| compound | symmetry | case | method | remark | result |
|---|---|---|---|---|---|
| decomposition of surface-bound CF2O to surface-bound CF2 and oxygen adatom on Rh(100) | - | - | RPBE//rev-vdW-DF2 | - | transition-state energy relative to the gas-phase reactant 1.03 eV |
| amorphous Ga-Zn oxide (Ga:Zn = 1:1) | - | O atom (bonded to 2 Ga and 1 Zn at 1.88 to 2.03 Å), defect-free, quenched sample 7 | HSE06 on r2SCAN geometries | such values missed their lab check; a learned potential made the glass | C_Q (e²qQ/h) of ¹⁷O 6.42 MHz |
| loss of one H atom from adsorbed Mo(CH2CHCHCH2)3 to the Mo(110) surface, leaving Mo(CH2CHCHCH2)2(CH2CHCHCH)* and H*, at an oxygen precoverage of 11.4 atoms per nm² | - | 1.75 nm² cell | harmonic transition-state theory on r2SCAN+rVV10//rev-vdW-DF2 | the same calculation in rev-vdW-DF2 missed its lab check on clean surfaces' barriers; the layer has a lower arrangement that the search missed; a lower path may have been missed; may be too fast, as any rise to the separated fragments isn't counted | base-10 logarithm of the forward reaction rate constant in s⁻¹ at 200 °C 7.2; base-10 logarithm of the forward reaction rate constant in s⁻¹ at 300 °C 8.2; base-10 logarithm of the forward reaction rate constant in s⁻¹ at 400 °C 9.0 |
| HfZrO4 | Pc | W on Hf's site next to Y on Hf's site, polar orthorhombic phase, Hf and Zr in alternate (001) planes, charge -1, spin 1, about C1 symmetry, nucleus: W with 7 O at 2.03 to 2.29 Å, part of the defect and with the most spin | PBEsol on HSE06 geometries | transition-metal guests' couplings missed their lab check; the orbital term is left out, and may be large; the isotropic part lacks core polarization | anisotropic ¹⁸³W hyperfine coupling constant b (A∥ = a + 2b) 8.89 MHz |
| reaction Ru(acac)3* → Ru(CH3C(O)CC(CH3)O)(acac)2* + H* on Al-terminated RuAl(100) precovered with 2.5 CH3 per nm² | - | 1.61 nm² cell, acac: acetylacetonate | rev-vdW-DF2 | this method missed its lab check on clean surfaces' barriers; any barrier to entering the layer is left out | transition-state energy relative to the gas-phase reactant -1.53 eV |
| SrTiO3 in non-crystalline form | - | reaction Sr-O + HF → Sr-F + H-O of one molecule with one Sr-O bond, at one 2.59 Å bond picked as typical, with the attacked Sr bonded to 7 O, and the leaving O to 1 Ti and 3 Sr at angles of 106°, 110° and 118° to the bond | r2SCAN+rVV10 | this method missed its lab check on reaction energies; a learned potential made the glass; other bonds change too; the search is unsure in glasses with a metal; the molecule falls apart with no barrier; the attacked bond doesn't fully break | Gibbs energy of reaction ΔrG (25 °C, all partial pressures 1 bar) -0.40 eV; Gibbs energy of reaction ΔrG (400 °C, all partial pressures 1 bar) 0.16 eV; Gibbs energy of reaction ΔrG (900 °C, all partial pressures 1 bar) 0.89 eV |
| amorphous In-Ga-Zn-O (In:Ga:Zn = 2:1:2) | - | O atom (neighbours Ga at 1.89 Å (which has 4 O), Zn at 1.97 Å (4 O), Zn at 2.01 Å (4 O), In at 2.25 Å (6 O); 3.89 Å from the defect) at an O vacancy (charge +2; the missing O was bonded to 1 In, 1 Ga and 1 Zn; nearest metals Zn at 2.7 Å, Zn at 2.7 Å, Ga at 2.8 Å, In at 3.1 Å and Ga at 3.6 Å) | LAK ΔSCF on r2SCAN geometries | not checked against measurements; a learned potential made the glass; includes a lasting rearrangement of the glass; without the cell's charged background, about 0.2 eV higher per unit of positive charge | O 1s core-level shift (CLS) from the mean O binding energy in the pristine film 0.67 eV |
| rutile tin(IV) oxide | P42/mnm | Co_Sn center, charge -1, spin 2, about D2h symmetry, nucleus: Sn with 6 O at 2.06 to 2.07 Å, 5.86 Å from the atom with the most spin, mean of 4 alike | r2SCAN on HSE06 geometries | - | Voronoi spin population of the atom 0.000 electrons |
| gas-phase protonolysis TS for NbH2F3 + H2 → NbH3F2 + HF | - | singlet path | ωB97X-D3(BJ) | - | length of the forming H–F bond 1.14 Å; MBO(H···F) for the bond being formed 0.46 |
| monoclinic HfO2(001) hydroxylated to 7.6 bridged OH groups/nm² | - | O atom (bonded to C, and to Hf of the surface) of intact adsorbed acetylacetone (enol), coverage 0.95 per nm² | r2SCAN+rVV10 | at best metastable, as a reacted form is lower | bond distance R(O–C) 1.27 Å; O(adsorbate)-Hf(surface) bond distance 2.29 Å; vertical position with respect to the top non-H surface atom prior to adsorption 0.9 Å |
| polar Pca2_1 Hf0.5Zr0.5O2(001) slab between the (110) faces of two tungsten electrodes shorted together | - | 8 cation planes thick, ordered alloy, bcc W strained to fit the film, abrupt single-domain model, polarization counted from cubic fluorite, with Al in place of all the outermost cations and 1/2 O removed for each outermost cation at its top interface, polarized away from the top interface | r2SCAN+rVV10 | not checked against measurements | change in the top electron barrier on going from the stoichiometric to the off-stoichiometric interface 0.89 eV |
| β-trisilicon tetranitride | P63/m | B_i center | DD-RSH-CAM | a lower state may be missing; the guest may have taken a host atom's site; this method missed its lab check on levels | ZPL for capture of a valence-band hole (initial charge state 0) 4.14 eV |